formula, symmetry, case, functional, mean-field Néel temperature by the fit to orders [K]
tetragonal FeCsGeO4, "I-4, #82", transition: Néel, "r2SCAN fit to orders, mean field", 72